With ωB97X-D3(BJ), we obtain for gaseous RuH(PF3)⁺ (triplet, cation of: hydrido(trifluorophosphine)ruthenium) a d(Ru–H) of 1.560 Å, a d(Ru–P) of 2.170 Å and a θ_H-Ru-P of 74 deg. Calculations on gaseous RuH(PF3)4 (name: hydridotetrakis(trifluorophosphine)ruthenium) with ωB97X-D3(BJ) yield a d(Ru–H) of 1.640 Å, a smallest ruthenium–phosphorus internuclear separation (central atom to ligand) of 2.171 Å, a longest center-to-ligand Ru–P distance of 2.222 Å, a minimum H-Ru-P angle of 79 deg, a maximum H-Ru-P angle of 172 deg and a smallest angle subtended at ruthenium by two bonded phosphorus atoms of 96 deg. With ωB97X-D3(BJ), we obtain for the gas-phase ligand exchange Ru(C2H5)Cp(CO)2 + SiH2Cl2 → RuHCp(CO)2 + SiHCl2CH2CH3 an interatomic distance R(Ru-H) of the newly created bond in the first product of 1.58 Å, a first-product Mayer bond order for the newly created Ru–H bond of 0.82, a charge on Ru in the first product from Hirshfeld population analysis of 0.26 e, a d(Si–C) of the new bond in the second product of 1.85 Å, a Mayer bond order of the new Si-C bond in the second product of 1.10 and a Si Hirshfeld charge (product 2) of 0.36 e. Calculations on gaseous RuHCl3⁻ (doublet, anion of: trichlorohydridoruthenium) with ωB97X-D3(BJ) (remark: a ground state's spin is unsure) yield a d(Ru–H) of 1.531 Å, a smallest ruthenium–chlorine internuclear separation (central atom to ligand) of 2.237 Å, a longest center-to-ligand Ru–Cl distance of 2.296 Å, a smallest angle subtended at ruthenium by two bonded chlorine atoms of 103 deg, a maximum Cl–Ru–Cl valence angle of 148 deg and a minimum Cl-Ru-H angle of 96 deg. Calculations on gaseous RuH⁻ (triplet, anion of: ruthenium monohydride) with ωB97X-D3(BJ) yield a d(Ru–H) of 1.618 Å.